Calculated properties

When the reaction O-H* + MoO2Cl2 → O-MoO2Cl* + HCl at a full inhibitor layer of acetic acid (bound by AcOH + OH* → C2H3O2* + H2O; 3.4 per nm²), less one molecule per cell, on amorphous SiO2 with 4.1 OH/nm² (surface cell area 1.45 nm², p = 10 Pa) is calculated with transition-state theory on rev-vdW-DF2//r2SCAN+rVV10 (remark: not checked against measurements; an unconfirmed saddle; one patch of a glass that a learned potential made; the slab has a lower form; with estimated vibrations), the Arrhenius activation energy for reaction from the adsorbed state (400 °C) is 0.74 eV, the log10 of the rate constant from the adsorbed state in s⁻¹ at 400 °C is 7.7, the lg(k_rev/s⁻¹), T = 400 °C is 10.7 and the base-10 logarithm of the reactive sticking coefficient, 400 °C is -5.2.
We ran r2SCAN-D4//ωB97X-D3(BJ) on the gas-phase ion-pair formation e⁻ + Ni(C2Me2)(CO)2 → Ni(CO)2⁻ + MeC≡CMe⁺ + e⁻ (C2Me2: 2-butyne) (remark: not checked against measurements; the double hybrid and the other functionals disagree) and found that its 0 K thermochemical limit for the reaction is 10.05 eV.
When the CH3N(CH3)CH2CHN(CH)CH3 adsorbate on the Al/Co-terminated CoAl(110) facet is calculated with r2SCAN+rVV10//rev-vdW-DF2 (remark: the same calculation in rev-vdW-DF2 missed its lab check; the slab's lower magnetic state isn't used), the reaction energy to form it from the gases CH4, NH3 and H2 is 5.75 eV.
When In in place of one Al atom in the top plane of the Al-terminated Al3Ti(110) surface is calculated with r2SCAN+rVV10 on rescaled rev-vdW-DF2 geometries (remark: the same calculation in rev-vdW-DF2 missed its lab check on pure metals), the ΔE_sub (In from InH3(g) − 3/2 H2(g), Al to Al(s)) is -2.13 eV and the energy change on moving the impurity to this site from an equivalent site 5.4 Å below the surface is -0.80 eV.
When a Be-for-In substitution in cubic In2O3 (In site of point symmetry C2, -1 charge state, Be displaced from the lattice site on relaxation) is calculated with HSE06, the d(Be–O) for the nearest O atom among the neighbours of Be and of its original site is 1.60 Å, the Be–O stretching force constant for the nearest O among the neighbors of Be and of its initial site is 7.5 eV/Å², the d(Be–O) for the 2nd closest O neighboring Be or its starting site is 1.62 Å, the Be–O stretching force constant for the 2nd nearest O atom among the neighbors of Be and of its initial site is 6.2 eV/Å², the d(Be–O) for the 3rd closest O neighboring Be or its starting site is 1.66 Å and the Be–O stretching force constant for the 3rd nearest O among the neighbors of Be and of its initial site is 4.1 eV/Å².
We ran rev-vdW-DF2//r2SCAN+rVV10 on the reaction [C6H6N]* + Hf(NO3)4 → NO3* + [C6H6N]Hf(NO3)3 at a full inhibitor layer of aniline (bound by aniline → C6H6N* + ½ H2; 5.4 per nm²), less one molecule per cell, on clean Cu(111) surface (1.48 nm² supercell) (remark: not checked against measurements; a surface atom is drawn up, over an unknown barrier) and found that its E(adsorbed products) − E(separated reactants) is 0.30 eV and its ΔE_r for non-interacting reactants going to non-interacting products is 1.15 eV.
We ran scalar-relativistic r2SCAN on an isolated neutral Y–Hf atom pair (lowest electronic state found, positive when Hf carries the partial positive charge) and found that its dipole moment at a separation of 0.8 Å is -1.38 D, its dipole moment at a separation of 0.9 Å is -0.38 D, its dipole moment at a separation of 1 Å is -0.25 D, its dipole moment at a separation of 1.1 Å is -0.38 D, its dipole moment at a separation of 1.2 Å is -0.43 D and its dipole moment at a separation of 1.3 Å is -0.47 D.
We ran HSE06 on r2SCAN geometries on an O atom (bonded to 1 In, 1 Ga and 2 Zn; 3.27 Å from the defect) at an O vacancy holding one H (charge -1; as H on metal; the missing O was bonded to 1 Ga and 2 Zn; nearest metals Zn at 1.6 Å, Zn at 1.7 Å, Zn at 2.1 Å, Zn at 2.2 Å and Zn at 3.3 Å) in non-crystalline In–Ga–Zn oxide with [In]:[Ga]:[Zn] = 1:1:4 (remark: such values missed their lab check; a learned potential made the glass; it may ionize in a larger cell; metals trap two of the electrons, and in HSE06 such forms are almost never as stable as charge +1; includes a lasting rearrangement of the glass; the sign means little, as η is near 1) and found that its ¹⁷O QCC (C_Q) is -3.42 MHz.